Calculations on Sr2ZrSnO6 [C2/m] (+1.5% biaxial strain in the (001) plane, other dimensions held) with rigid-ion Morse (force field) yield an energy relative to the unstrained cell of 6.659 meV/atom and a mean in-plane stress, positive in tension of 5.003 GPa. With PBE+D3, we obtain for a sheet of CdF2 (+3.2% uniaxial strain along a shortest lattice vector) an energy relative to the unstrained cell of 3.649 meV/atom and a uniaxial stress, positive in tension of 1.155 N/m. Calculations on orthorhombic SnO [#31] (applied [001]–[100] shear of +3.6%) with PBE+D3(BJ) yield an energy relative to the unstrained cell of 1.784 meV/atom and a shear stress of 0.863 GPa. Calculations on rhombohedral NbRu$_{3}$O$_{8}$ [#148] (-1.2% [1$\bar{1}$00] uniaxial strain) with MACE-MPA-0 (machine-learned potential) yield an energy relative to the unstrained cell of 0.915 meV/atom and a uniaxial stress, positive in tension of -2.380 GPa. With DFT (LDA), we obtain for a sheet of Bi2S3 (+1.5% uniaxial strain along a shortest lattice vector) an energy relative to the unstrained cell of 1.400 meV/atom and a uniaxial stress, positive in tension of 1.084 N/m. With rev-vdW-DF2, we obtain for zinc blende HfC [#216] (+1.2% [111] uniaxial strain) an energy relative to the unstrained cell of 1.155 meV/atom and a uniaxial stress, positive in tension of 1.987 GPa. With DFT-PBEsol, we obtain for orthorhombic CdSeO$_{3}$ [#62] (under biaxial strain of +1.6% in the (010) plane) an energy relative to the unstrained cell of 2.323 meV/atom and a mean in-plane stress, positive in tension of 1.847 GPa. With EAM (force field), we obtain for Co6PtNi [P-6m2] (+0.8% uniaxial strain along [0001]) an energy relative to the unstrained cell of 0.619 meV/atom and a uniaxial stress, positive in tension of 2.179 GPa.